Se substituting for S (site 1 of 2) in rhombohedral tungsten(IV) sulfide (1/24 substitution) was studied in PET-OMAD-S+D3(BJ) (machine-learned potential), where its substitution energy equals 0.70 eV. Within revPBE+D3(BJ), In substituting for Cd (site 2 of 2) in CdZn2O3 [P3m1] (1 in 6) (remark: doubtful: it includes the strain energy of another functional's geometry) is found to have a substitution energy of -1.29 eV. A (100) slab of AgAl3 [No. 12] (4.8 Å slab) was studied in EAM (force field), where its surface energy γ equals 0.97 J/m². In substituting for Pb in massicot (plumbous oxide) (1/16 substitution) was studied in rVV10, where its substitution energy equals 0.62 eV.